Calculated properties

Crystal  Space group  Case  Theory  Remark  Energy of formation [eV per atom]
W2TiVO8  Cmm2  -  LAK  doubtful: it includes the strain energy of another functional's geometry  -2.6
Pb3HfTi2O9  P4mm, #99  -  DFT-PBEsol  doubtful: it includes the strain energy of another functional's geometry  -2.4
Tl2Y2S3O  Pm, #6  -  DFT-PBE  doubtful: it includes the strain energy of another functional's geometry  -1.7
KScZr2O6  Pmm2, #25  -  LAK  -  -3.4
ErGdAl6  R3m  -  PBE+U  -  -0.4
Cu6SeS5  P3m1, #156  -  PET-OMat-S (machine-learned potential)  -  -0.2
Si5GeN8  Pm  -  DFT (LDA)  doubtful: it includes the strain energy of another functional's geometry  -1.3
YGa2InN4  I-4m2, #119  -  DFT-PBEsol  -  -0.4
sodium plumbite  P212121, #19  -  DFT-r2SCAN  doubtful: it includes the strain energy of another functional's geometry  -1.4
NbWS2Te2  -  nanosheet  DFT-r2SCAN  -  -0.6
Pt7Si4  P-6m2, #187  -  MACE-MPA-0 (machine-learned potential)  -  -0.4
Eu2Co2In  P4/mbm, #127  -  PBE+U  -  0.1